{"formula": "CuOSc", "sg": "R3", "xc": "r²SCAN", "energy above the lowest-energy combination of other phases [meV atom⁻¹]": 101}
{"formula": "Ta6AlBi", "sg": "F4132", "case": "(311) surface", "xc": "r²SCAN", "surface energy [J m-2]": 1.95}
{"formula": "Cu7O6", "sg": "P2/m", "xc": "r²SCAN", "theoretical density [g/cm3]": 6.31, "E_coh [eV per atom]": 4.08}
{"formula": "iron sesquioxide", "sg": "I2_12_12_1", "xc": "r2SCAN+U", "shear modulus G [GPa]": 67, "E [GPa]": 179, "expt.": "Fe2O3 (hematite, R-3c): Young's modulus = 275 GPa; Fe2O3 (trigonal, R-3c): shear modulus = 93 GPa (293 K, polycrystal average from single-crystal data)"}